B1 calcium telluride by r²SCAN, averaged at 300 K → avg. m_h* 0.61 m_0
cadmium sulphide (P6₃/mmc) by a calculation of effective masses (r²SCAN on HSE06+D3's structure, without spin-orbit coupling) → avg. m_h* 0.61 m_0, electron density-of-states effective mass 0.27 m_0, effective electron mass m_n* in the direction of lowest mass 0.21 m_0, effective electron mass m_n* in the direction of largest mass 0.51 m_0, CB to CB+1 separation ΔE at the CBM k-point 0.21 eV, density of states effective mass of holes m_dh 3.47 m_0 [experiment: CdS (phase not stated): electron mass = 0.21 m_e (averaged effective mass); CdS (wurtzite, zincblende): hole mass = 0.8 m_e (300 K)]